Li2GaInO4 (space group No. 12) was studied in r2SCAN, where its atomic volume equals 10 Å3/atom. Within PW91, YAgTi2O6 (space group No. 31) (remark: doubtful) is found to have an electron effective mass m* of 1.66 m_e.